First-principles data

Mg3Zn2O5 (Immm)
functional: rigid-ion Morse (force field)
volume: 9 Å³ per atom

B11 TiAg (P4/nmm), (110) surface, 4.1 Å film
functional: DFT-LDA
work function: 4.2 eV